compound; case; theory; remark; result
bare Rh(111); "surface Rh atom (bonded to 9 Rh, and to F of the adsorbate; level with the adsorbate-free surface's top heavy atom; one of 6 alike) beside the adsorbed product of the step WF5* → WF4* + F* (earlier: WF6 dissociates at its bond to F), coverage 1.01 per nm²"; r2SCAN+rVV10; the product may have lower forms; "lower end of the Rh–Rh bond-length range 2.60 Å; longest Rh-Rh bond distance 2.73 Å; surface–adsorbate Rh–F bond length 2.24 Å"
reaction acac* → CH3C(O)CHC(CH2)O* + H* on Al/Cu-terminated θ-CuAl2(101); acac: acetylacetonate; rev-vdW-DF2; this method missed its lab check; activation barrier relative to the adsorbed reactant 1.04 eV